{"compound": "amorphous InGaZnO4 of low density (5.53 g/cm³)", "system": "In atom (bonded to 5 O at 2.07 to 2.16 Å), defect-free, quenched sample 4", "method": "r2SCAN with semicore states", "remark": "such values missed their lab check, which had only other elements; a learned potential made the glass", "¹¹⁵In nuclear quadrupole coupling constant (C_Q) [MHz]": 298}
{"compound": "atomic I adsorbed on Si-terminated tetragonal MoSi2(112) precovered with 14.5 O per nm²", "system": "1.24 nm² cell", "method": "r2SCAN+rVV10//rev-vdW-DF2", "remark": "the same calculation in rev-vdW-DF2 missed its lab check on clean surfaces; the surface itself rearranges; the layer has a lower arrangement that the search missed; may include a further rebuilding of the surface", "E_ads (negative if bound) [eV]": -2.75, "weakening of adsorption relative to the clean surface (positive if weaker) [eV]": 0.04}
{"compound": "LaRhZn", "space_group": "Pnma", "system": "r2SCAN structure, axes b < a < c", "method": "r2SCAN", "average Fermi velocity [×10⁵ m/s]": 3.79}
{"compound": "CuAu-ordered AlGaAs2", "system": "substitutional Au on the Al site (Au(Al)), an ordered alloy", "method": "r2SCAN with HSE06 band edges", "remark": "spin-orbit coupling matters here, and is left out; less sure for a partly filled d or f shell", "(0/-1) CTL above the VBM [eV]": 0.63, "(0/-1) CTL below the CBM [eV]": 1.22, "(-1/-2) CTL above the VBM [eV]": 1.06, "(-1/-2) CTL below the CBM [eV]": 0.78}
{"compound": "the reaction Ru(C2H5)* + H* → Ru* + C2H6* on Ru(10-11)", "method": "rev-vdW-DF2", "remark": "this method puts whole depositions too far uphill", "surface reaction energy ΔE, each adsorbate in its own cell [eV]": 0.57}
{"compound": "hydroxylated (-111) surface of monoclinic HfO2 with 2.3 terminal and 2.3 bridging OH groups per nm²", "system": "adsorbed product of the step O-H* + Hf(MeCp)2Me(OMe) → O-Hf(MeCp)Me(OMe)* + MeCpH, coverage 0.76 per nm²", "method": "r2SCAN on r2SCAN+rVV10 geometries", "remark": "the product may have lower forms", "ΔE_vac relative to the adsorbate-free surface [eV]": -0.46}
{"compound": "gas-phase dissociation SiF3(NMe2) → SiF3 + NMe2", "method": "CCSD(T)//ωB97X-D3(BJ)", "remark": "not checked against measurements", "bond cleavage energy at 0 K [eV]": 4.60}
{"compound": "α-quartz SiO2", "system": "Li in an interstitial position (Li(i)), net spin 0 μB at charge +1 and 1 μB at charge 0", "method": "HISS", "remark": "one charge is never the lowest (negative U); this method missed its lab check", "(+1/0) CTL above the VBM [eV]": 8.34, "(+1/0) CTL below the CBM [eV]": 0.64}
{"compound": "gas-phase reaction Ge(NEt2)4 → Ge(NEt2)3 + NEt2", "method": "ωB97M-V//PBE0-D3(BJ)", "remark": "not checked against measurements", "DH_298 (bond dissociation enthalpy) [kJ/mol]": 309.5, "reaction Gibbs energy, ΔrG, at T = 298 K and p = 1 bar [kJ/mol]": 240, "reaction Gibbs energy, ΔrG, at T = 500 K and p = 1 bar [kJ/mol]": 193, "reaction Gibbs energy, ΔrG, at T = 700 K and p = 1 bar [kJ/mol]": 147}
{"compound": "N on O's site near the interface of amorphous Al2O3 on amorphous InGaZnO4", "system": "2.5 Å into the amorphous InGaZnO4 from interface 1", "method": "TASK", "remark": "one site in one model; the glass itself may hold the carrier; a nearby site is lower; a lower state of another sort isn't counted; includes a wider rearrangement of the stack; the same calculation in HSE06 missed its lab check", "(+2/+1) charge transition level above the VBM of amorphous InGaZnO4 [eV]": 0.69}
{"compound": "CH4* → CH3* + H* on Ir(111)", "method": "RPBE//rev-vdW-DF2", "remark": "not checked against measurements", "surface reaction energy ΔE, each adsorbate in its own cell [eV]": 0.22}
{"compound": "SiGe:N (F-43m, N_N = 8.7×10²⁰ cm⁻³, 3.7% of Ge sites)", "system": "ordered alloy, periodic array of neutral dopants, at the undoped r2SCAN lattice, site symmetry 3m, no spin-orbit coupling", "method": "LAK on r2SCAN geometries", "remark": "not checked against measurements; another form is close in energy, and other methods may prefer it", "doping-induced valence-band-edge shift ΔEv for the lowest split component (majority spin) [eV]": -0.071, "spectral weight of the lowest level of the split valence band edge (majority spin) [%]": 60, "doping-induced energy shift of the second-lowest VBM sublevel, majority spin [eV]": 0.019, "majority-spin spectral weight carried by the second-lowest level arising from the splitting of the valence band maximum (VBM) [%]": 28}
{"compound": "SiGe:Bi (F-43m, N_Bi = 2.2×10²⁰ cm⁻³, 0.926% of Si sites)", "system": "ordered alloy, periodic array of neutral dopants, at the undoped r2SCAN lattice, no spin-orbit coupling", "method": "TASK on r2SCAN geometries", "remark": "the same calculation in HSE06 missed its lab check", "electron effective mass from the plasma frequency (undoped host, rigid bands, same n) [m_0]": 0.306, "bare plasma frequency ωp of the pristine host under rigid-band n-type doping to the same carrier density [eV]": 0.988}
{"compound": "rutile-structured TiO2 with 1 aluminum substituted for titanium and 1 interstitially incorporated hydrogen per 8 formula units", "system": "lowest arrangement found, stress-free, space group P1, the ideal rutile cell's axes a ≤ b, single domain at 0 K and fixed strain", "method": "LDA", "remark": "the same calculation in r2SCAN+rVV10 missed its lab check; undoped rutile TiO2 comes out much too soft", "large-signal permittivity along c over ±1 MV/cm": 117, "polarization change ΔP from 0 to 1 MV/cm along the stiffer of the ±c directions [μC cm⁻²]": 10.22, "stored energy density at 1 MV/cm along c (stiffer field polarity) [J/cm³]": 4.94, "field-induced polarisation along c at 1 MV/cm, softer sense [μC cm⁻²]": 10.24, "dielectric energy storage density at 1 MV/cm along the more polarizable of the +c and −c directions [J/cm³]": 4.97}
{"compound": "SiGe (F-43m) with P on 1.56% of the Si sites (3.7×10²⁰ cm⁻³)", "system": "ordered alloy, periodic array of neutral dopants, at the undoped r2SCAN lattice, no spin-orbit coupling", "method": "r2SCAN", "remark": "not checked against measurements", "doped-to-undoped band velocity ratio at the Fermi surface, corrected for supercell band folding": 0.96, "spectral weight of the unfolded band at the Fermi surface [%]": 84, "contribution of phosphorus orbitals to the band on the Fermi surface (FS) [%]": 5.8, "host band weight on the substitution site before doping (at the Fermi surface) [%]": 0.7}
{"compound": "gas-phase reaction ReBr6 → ReBr5 + Br", "method": "a collision-limit estimate on ωB97M(2)//PBE0-D3(BJ)", "remark": "not checked against measurements; spin-orbit coupling is treated only roughly", "log10 of an upper bound on the high-pressure rate constant in s⁻¹ at 200 °C": 10.2, "log10 of an upper bound on the high-pressure rate constant in s⁻¹ at 300 °C": 11.3, "log10 of an upper bound on the high-pressure rate constant in s⁻¹ at 400 °C": 12.1}
{"compound": "amorphous Al2O3 with 7.2 OH per nm²", "system": "1-hexyne adsorbed, 1.11 nm² cell", "method": "r2SCAN+rVV10", "remark": "includes a surface proton's move; one patch of a glass that a learned potential made; the slab has a lower form", "nearest-neighbor distance from the molecule's C to surface Al [Å]": 3.37, "sum of the Bader net atomic charges over the adsorbed molecule [e]": 0.02}
{"compound": "interstitial O at the Σ11 (113)[1-10] symmetric tilt grain boundary in fluorite CoSi2", "system": "1.07 solute atoms per nm²", "method": "RPBE", "remark": "not checked against measurements", "segregation energy from the same sort of site in bulk CoSi2 (negative if bound) at the most stable site [eV]": -1.15}
{"compound": "Si(111):H with one H per top Si", "system": "etch step (*Si)3SiH + HF(g) + HF(g) → (*Si)3SiF + HF(g) + H2(g) (HF replacing H, with a second HF as the proton's relay), 1.15 nm² cell", "method": "r2SCAN+rVV10", "r(Si-F) at the TS, bond formed [Å]": 2.04, "r(F-H) at the TS, bond formed [Å]": 1.13, "H-H distance at the transition state (a bond that the reaction forms) [Å]": 0.94, "r‡(F-H), shorter of two cleaved bonds [Å]": 1.15, "r‡(F-H), longer of two cleaved bonds [Å]": 1.24, "Si-H separation at the saddle point (bond broken in the reaction) [Å]": 1.70}
{"compound": "reaction RhCp(CO)* → Rh(Cp)* + CO* on Rh(111)", "method": "harmonic transition-state theory on r2SCAN+rVV10//rev-vdW-DF2", "remark": "the same calculation in rev-vdW-DF2 missed its lab check on barriers; the slab's lower magnetic state isn't used", "log10 of the forward rate constant in s⁻¹ at 200 °C": 9.5, "log10 of the forward rate constant in s⁻¹ at 300 °C": 10.3, "log10 of the forward rate constant in s⁻¹ at 400 °C": 10.8, "300 °C reverse rate constant per site at unit coverages, log10(k/s⁻¹)": 10.5}
{"compound": "zinc-blende SiGe", "space_group": "F-43m", "system": "complex of a missing Si atom and substitutional P on the Ge site (v(Si)–P(Ge)), an ordered alloy, charge -2, spin 1/2, about Cs symmetry, nucleus: P with 3 Si at 2.30 Å, part of the defect, 3.66 Å from the atom with the most spin", "method": "HSE06", "remark": "the isotropic part lacks core polarization", "isotropic ³¹P hyperfine coupling constant [MHz]": -8.91, "³¹P dipolar HFC A_dip (A∥ = A_iso + 2A_dip) [MHz]": -0.49}
{"compound": "non-crystalline Ga2O3", "system": "O atom (bonded to 4 Ga at 1.97 to 2.24 Å), defect-free, quenched sample 2", "method": "r2SCAN with semicore states", "remark": "such values missed their lab check; a learned potential made the glass", "NQCC C_Q for ¹⁷O [MHz]": 2.99}
{"compound": "NiCp2 adsorbed on Ni/Si-terminated NiSi(111) precovered with 1.9 (Cp) per nm²", "system": "1.54 nm² cell", "method": "rev-vdW-DF2", "remark": "this method missed its lab check on clean surfaces", "E_ads (negative if bound) [eV]": -1.48, "weakening of adsorption relative to the clean surface (positive if weaker) [eV]": 0.42}
{"compound": "polar orthorhombic (Pca21) ZrO2 with Nd on 6.25% of the cation sites and compensating vacancies on 1.56% of the O sites", "system": "stress-free, one quasi-random Zr30Nd2O63 cell, uniform polarization reversal with the polar and spacer layers swapping roles", "method": "LDA", "remark": "the same calculation in r2SCAN+rVV10 missed its lab check; real films switch at far lower fields", "ideal coercive field from the steepest point of the switching energy profile, forward [MV/cm]": 7.2, "intrinsic Ec from the steepest slope of the path (backward) [MV/cm]": 5.5}